r2SCAN with semicore states run on a-Ga-Zn-O (cation ratio Ga:Zn = 1:1), Zn atom (bonded to 4 O at 1.87 to 2.21 Å), defect-free quenched configuration #7 (remark: such values missed their lab check; a learned potential made the glass) finished: ⁶⁷Zn quadrupole coupling C_Q (eQV_zz/h) = 34.4 MHz
LAK on r2SCAN geometries run on amorphous mixed oxide of indium, gallium and zinc in the atomic proportions 3:2:1, Zn atom (bonded to 4 O and 1 H; to 5 O without the defect; 2.11 Å from the defect) at an O vacancy holding one H (charge -1; as H on metal; the missing O was bonded to 2 In, 1 Ga and 1 Zn; nearest metals Ga at 1.9 Å, Zn at 2.1 Å, In at 2.2 Å, In at 2.4 Å and In at 3.6 Å) (remark: such values missed their lab check; a learned potential made the glass; it may ionize in a larger cell; metals trap two of the electrons, and in HSE06 such forms are almost never as stable as charge +1) finished: ⁶⁷Zn quadrupole coupling C_Q (eQV_zz/h) = 19.1 MHz
HSE06 on r2SCAN geometries run on a-Ga-Zn-O (cation ratio Ga:Zn = 1:5), Zn atom (bonded to 4 O; 2.90 Å from the defect) at interstitial H (charge +1; as a hydroxyl; nearest metals Zn at 2.5 Å, Zn at 2.5 Å, Ga at 2.7 Å, Zn at 2.9 Å and Zn at 3.3 Å) (remark: such values missed their lab check; a learned potential made the glass) finished: ⁶⁷Zn quadrupole coupling C_Q (eQV_zz/h) = 25.3 MHz
LAK on r2SCAN geometries run on amorphous Ga-Zn oxide (Ga:Zn = 1:2), Zn atom (with a share of the trapped electrons; neighbours O at 1.99, 2.02 and 2.03 Å; nearest metal Zn at 2.61 Å; 1.51 Å from the defect) at an O vacancy (charge 0; the missing O was bonded to 4 Zn; nearest metals Zn at 1.5 Å, Zn at 1.6 Å, Zn at 1.9 Å, Zn at 2.2 Å and Zn at 3.1 Å) (remark: such values missed their lab check; a learned potential made the glass) finished: ⁶⁷Zn quadrupole coupling C_Q (eQV_zz/h) = 16.5 MHz, EFG asymmetry parameter η = 0.71
r²SCAN run on amorphous mixed oxide of indium, gallium and zinc in the atomic proportions 2:1:3, Zn atom (bonded to 5 O; 3.32 Å from the defect) at two interstitial H from a split H2 (charge 0; as one H on metal and a hydroxyl; the metals nearest to either H are Zn at 1.7 Å, Zn at 1.8 Å, Zn at 2.2 Å, In at 2.6 Å and In at 2.8 Å) (remark: such values missed their lab check; a learned potential made the glass) finished: ⁶⁷Zn quadrupole coupling C_Q (eQV_zz/h) = -19.4 MHz, EFG asymmetry parameter η = 0.47
HSE06 on r2SCAN geometries run on amorphous In-Zn oxide (In:Zn = 1:5), Zn atom (bonded to 4 O; 3.78 Å from the defect) at an O vacancy (charge 0; the missing O was bonded to 2 In and 2 Zn; nearest metals In at 1.7 Å, Zn at 1.9 Å, Zn at 2.1 Å, In at 2.9 Å and Zn at 3.2 Å) (remark: such values missed their lab check; a learned potential made the glass; it may ionize in a larger cell) finished: ⁶⁷Zn quadrupole coupling C_Q (eQV_zz/h) = -14.2 MHz
LAK on r2SCAN geometries run on amorphous InGaZnO4 of low density (5.24 g/cm³), Zn atom (neighbours O at 1.95, 2.03 and 2.09 Å; H at 1.53 Å; nearest metal Zn at 2.96 Å; 1.53 Å from the defect) at an O vacancy with one H 4.2 Å away (charge -1; as H on metal; the missing O was bonded to 2 In and 1 Zn; the metals nearest to the vacant site are In at 1.6 Å, In at 1.8 Å, Zn at 2.2 Å, Zn at 2.6 Å and In at 3.4 Å) (remark: such values missed their lab check; a learned potential made the glass; metals trap two of the electrons, and in HSE06 such forms are almost never as stable as charge +1) finished: ⁶⁷Zn quadrupole coupling C_Q (eQV_zz/h) = -33.4 MHz, EFG asymmetry parameter η = 0.63
LAK on r2SCAN geometries run on a-In-Zn-O (cation ratio In:Zn = 1:2), Zn atom (bonded to 4 O; 3.51 Å from the defect) at an O vacancy with one H 2.4 Å away (charge -1; as H on metal; the missing O was bonded to 2 In and 2 Zn; the metals nearest to the vacant site are In at 1.8 Å, Zn at 2.2 Å, In at 2.4 Å, Zn at 2.4 Å and Zn at 3.5 Å) (remark: such values missed their lab check; a learned potential made the glass; it may ionize in a larger cell; metals trap two of the electrons, and in HSE06 such forms are almost never as stable as charge +1) finished: ⁶⁷Zn quadrupole coupling C_Q (eQV_zz/h) = -15.8 MHz
r²SCAN run on a-In-Zn-O (cation ratio In:Zn = 1:3), Zn atom (bonded to 4 O; 2.41 Å from the defect) at an O vacancy (charge +2; the missing O was bonded to 2 In and 2 Zn; nearest metals Zn at 2.3 Å, Zn at 2.4 Å, In at 2.5 Å, In at 2.6 Å and Zn at 2.9 Å) (remark: such values missed their lab check; a learned potential made the glass) finished: ⁶⁷Zn quadrupole coupling C_Q (eQV_zz/h) = 36.6 MHz, EFG asymmetry parameter η = 0.65
r2SCAN with semicore states run on amorphous mixed oxide of indium, gallium and zinc in the atomic proportions 1:3:6, Zn atom (bonded to 4 O at 1.92 to 2.00 Å) (the lower in coupling of 2 such), defect-free quenched configuration #6 (remark: such values missed their lab check; a learned potential made the glass) finished: ⁶⁷Zn quadrupole coupling C_Q (eQV_zz/h) = -16.3 MHz
r²SCAN run on amorphous mixed oxide of indium, gallium and zinc in the atomic proportions 5:1:6, Zn atom (bonded to 4 O; 3.99 Å from the defect) at interstitial H (charge -1; as H on metal; nearest metals Zn at 1.6 Å, Zn at 1.7 Å, In at 3.1 Å, In at 3.4 Å and Zn at 3.4 Å) (remark: such values missed their lab check; a learned potential made the glass; usually not the lowest form at this charge; includes a lasting rearrangement of the glass; the sign means little, as η is near 1) finished: ⁶⁷Zn quadrupole coupling C_Q (eQV_zz/h) = -15.1 MHz, EFG asymmetry parameter η = 0.99
r²SCAN run on a-In-Zn-O (cation ratio In:Zn = 1:1), Zn atom (bonded to 3 O; 3.83 Å from the defect) at an O vacancy (charge +2; the missing O was bonded to 1 In and 2 Zn; nearest metals Zn at 2.0 Å, Zn at 2.1 Å, In at 2.2 Å, Zn at 3.4 Å and Zn at 3.6 Å) (remark: such values missed their lab check; a learned potential made the glass) finished: ⁶⁷Zn quadrupole coupling C_Q (eQV_zz/h) = 54.4 MHz, EFG asymmetry parameter η = 0.18
HSE06 on r2SCAN geometries run on amorphous mixed oxide of indium, gallium and zinc in the atomic proportions 1:1:4, Zn atom (bonded to 4 O and 1 H; to 4 O without the defect; 1.89 Å from the defect) at an O vacancy with one H 2.1 Å away (charge -1; as H on metal; the missing O was bonded to 1 Ga and 2 Zn; the metals nearest to the vacant site are Ga at 1.5 Å, Zn at 1.6 Å, Zn at 1.9 Å, Ga at 3.3 Å and Zn at 3.4 Å) (remark: such values missed their lab check; a learned potential made the glass; it may ionize in a larger cell; metals trap two of the electrons, and in HSE06 such forms are almost never as stable as charge +1) finished: ⁶⁷Zn quadrupole coupling C_Q (eQV_zz/h) = 18.4 MHz
LAK on r2SCAN geometries run on amorphous mixed oxide of indium, gallium and zinc in the atomic proportions 4:1:1, Zn atom (bonded to 4 O; 2.66 Å from the defect) at interstitial H (charge -1; as H on metal; nearest metals Ga at 1.6 Å, Zn at 1.8 Å, In at 2.5 Å, Zn at 2.7 Å and Ga at 3.1 Å) (remark: such values missed their lab check; a learned potential made the glass; usually not the lowest form at this charge; includes a lasting rearrangement of the glass) finished: ⁶⁷Zn quadrupole coupling C_Q (eQV_zz/h) = -20.5 MHz
r²SCAN run on amorphous mixed oxide of indium, gallium and zinc in the atomic proportions 2:1:2, Zn atom (bonded to 4 O; 3.67 Å from the defect) at an O vacancy (charge +2; the missing O was bonded to 1 In, 1 Ga and 2 Zn; nearest metals Ga at 2.1 Å, Zn at 2.4 Å, In at 2.6 Å, Zn at 2.8 Å and In at 3.1 Å) (remark: such values missed their lab check; a learned potential made the glass; includes a lasting rearrangement of the glass) finished: ⁶⁷Zn quadrupole coupling C_Q (eQV_zz/h) = 23.8 MHz, EFG asymmetry parameter η = 0.22